Computed values

1. tantalum nitride in P6̄2m, manganese-on-nitrogen substitution, rich limits from the elemental reference phases or the onset of spontaneous vacancy formation, neglecting secondary compound phases: RPBE on r²SCAN geometries (remark: not checked against measurements; may not be converged with the cell's size) defect formation energy of dissolved Mn, Ta-rich chemical potentials, bulk Mn reference 4.15 eV, defect formation energy of dissolved Mn, N-rich chemical potentials, bulk Mn reference 6.11 eV
2. Al₃Ru₂ in I4/mmm, molybdenum-on-ruthenium substitution, rich limits from the elemental reference phases or the onset of spontaneous vacancy formation, neglecting secondary compound phases: PBEsol on r²SCAN geometries (remark: not checked against measurements) defect formation energy of dissolved Mo, Ru-rich chemical potentials, bulk Mo reference 1.90 eV, defect formation energy of dissolved Mo, Al-rich chemical potentials, bulk Mo reference 0.22 eV
3. NbSi2 in P6222, interstitial Ti: PBEsol on r²SCAN geometries (remark: not checked against measurements) dissolution energy of Ti, referenced to bulk Ti 3.87 eV
4. interstitial Bi in amorphous WSi₂, relaxation started from the biggest holes in the network, averaged over sites: r2SCAN (remark: not checked against measurements; a learned potential made the glass) E_sol (ref. bulk Bi) 2.61 eV
5. interstitial Ga in amorphous Ni₅₀Zr₅₀, relaxation started from the biggest holes in the network, averaged over sites: PBEsol on r²SCAN geometries (remark: not checked against measurements; a learned potential made the glass) E_sol (ref. bulk Ga) -0.70 eV, transition-state solution energy for the easiest hop, relative to bulk gallium 0.08 eV
6. interstitial Ni in amorphous Ga₂O₃, q = +2, E_F = E_g/2 above the VBM, average of the lowest-energy sites of all cells: PBEsol on r²SCAN geometries (remark: not checked against measurements; a learned potential made the glass) E_sol (ref. bulk Ni) -0.38 eV, solution energy with a gas-phase Ni atom as reference -5.84 eV
7. amorphous ZnSnO3, one H2O molecule, at one cell's lowest site, centred 1.4 Å from the nearest atom of the undisturbed glass, closest contact H to O 1.35 Å: PBE0-D3(BJ) on r²SCAN+rVV10 geometries (remark: not checked against measurements; a learned potential made the glass; bonds of the glass change; for the intact gas, which may also react with the glass; the energy may include a settling of the glass) dissolution energy (referenced to the free gas, negative if favorable) -0.46 eV
8. single Co impurity atom in H-free SiOC glass with 9% C, q = -1, E_F = E_g/2 above the VBM, average of the lowest-energy sites of all cells: DD-PBE0 on r²SCAN geometries (remark: not checked against measurements; the glass is a bond-switching model) solution energy with a gas-phase Co atom as reference 0.11 eV